Simulation summary

r²SCAN shifted to the HSE06 gap run on Pb2In2Si2O9 (space group #33) finished: direct optical absorption onset E_onset at 1 μm⁻¹ = 4.89 eV, computed optical absorption onset relative to E_g = 0.35 eV, direct optical absorption onset E_onset at 10 μm⁻¹ = 5.20 eV, direct optical absorption coefficient α at λ = 589 nm = 0.00 per μm, maximum theoretical PV efficiency for a 0.5-micrometer-thick absorber (direct absorption only) = 0.0 %